Computed values

BLYP predicts that CoRh4 [I4/m, #87] has a net spin moment of 0.51 Bohr magnetons per atom.

SOGGA gives Cu2MoBr6 [R-3, #148] (on the lattice of Cu2MoCl6) a net spin moment of 0.22 Bohr magnetons per atom.